Calculated properties

| Crystal | Space group | System | Theory | Remark | Result |
|---|---|---|---|---|---|
| magnesium zirconate (MgZrO3) | #148 | temp. 600 K | r2SCAN | - | lattice thermal conductivity (a) 4.3 W/(m K); lattice thermal conductivity (b) 4.3 W/(m K); lattice thermal conductivity (c) 4.2 W/(m K) |
| chalcopyrite cadmium silicon phosphide | - | mobile holes (h⁺) | PBEsol on HSE06 bands + SOC | The power factor isn't converged with the carriers' mesh of wavevectors | drift mobility at 300 K 340 cm²/(V s); weighted mobility at 300 K 93 cm²/(V s); diffusion coefficient at 300 K 8.8 cm²/s; momentum relaxation time at 300 K 88 fs; acoustic branches share of resistance to nearest 5 percent 10; conductivity mass at 300 K 0.46 m_e |